compound & system & functional & remark & ionisation energy EI on the P+ side [eV] & ionisation energy I of the surface with negative bound charge [eV] & electron affinity (positive polarization face) [eV] & χ (P⁻ surface) [eV] & calculated electronic band gap (counting any surface states) [eV] \\
\hline
polar o-phase (Pca21) Hf0.5Zr0.5O2 (100) film with 6 layers of metal ions and vacuum on both sides & c is the polar axis, cation planes alternate between Hf and Zr, equilibrium in-plane lattice, areas of the original cut, nothing adsorbed, face names follow the as-cut polarization & one-shot HSE06 on r²SCAN+rVV10 orbitals and geometries & not checked against measurements; the film left that phase as it relaxed, and what it became depends on the search; the k-mesh can miss a band edge & 9.16 & 9.17 & 3.40 & 3.41 & 5.8 \\